Simulation summary

Interstitial Ta in β-Si₃N₄ (P6₃/m, hexagonal) (charge -2, spin 1/2, about C1 symmetry, nucleus: N with 3 Si at 1.70 to 1.82 Å, 3.25 Å from the atom with the most spin) was studied in HSE06 (remark: a lower, rearranged state exists), where its principal ¹⁴N hyperfine value (smallest in size) equals 3.81 MHz, its principal ¹⁴N hyperfine value (middle in size) equals 3.90 MHz, its principal ¹⁴N hyperfine value (largest in size) equals 6.33 MHz and its core-polarization part of the isotropic ¹⁴N hyperfine coupling equals -0.57 MHz.
Antisite Al on the N sublattice in AlN (charge +3, spin 1/2, about C1 symmetry, nucleus: N with 4 Al at 1.81 to 1.89 Å, 3.07 Å from the atom with the most spin) was studied in HSE06 (remark: this charge is never the stable one), where its principal ¹⁴N hyperfine value (smallest in size) equals 13.1 MHz, its principal ¹⁴N hyperfine value (middle in size) equals 13.3 MHz, its principal ¹⁴N hyperfine value (largest in size) equals 22.6 MHz and its core-polarization part of the isotropic ¹⁴N hyperfine coupling equals -2.81 MHz.
Interstitial N paired with interstitial N in monoclinic HfO₂ (P2₁/c, monoclinic) (charge +1, spin 1/2, about C1 symmetry, nucleus: N with 1 N at 1.31 Å, 1 O at 1.44 Å and 3 Hf at 2.31 to 2.64 Å, part of the defect, 1.31 Å from the atom with the most spin) was studied in HSE06 (remark: this charge is never the stable one), where its principal ¹⁴N hyperfine value (smallest in size) equals 2.77 MHz, its principal ¹⁴N hyperfine value (middle in size) equals 4.75 MHz, its principal ¹⁴N hyperfine value (largest in size) equals 56.4 MHz and its core-polarization part of the isotropic ¹⁴N hyperfine coupling equals -15.9 MHz.
Within HSE06, a missing Si atom in Si₂N₂O (Cmc2₁, orthorhombic) (charge -3, spin 1/2, about C1 symmetry, nucleus: N with 3 Si at 1.69 to 1.75 Å, 2.79 Å from the atom with the most spin) is found to have a principal ¹⁴N hyperfine value (smallest in size) of 1.12 MHz, a principal ¹⁴N hyperfine value (middle in size) of 1.14 MHz, a principal ¹⁴N hyperfine value (largest in size) of 5.97 MHz and a core-polarization part of the isotropic ¹⁴N hyperfine coupling of -1.41 MHz.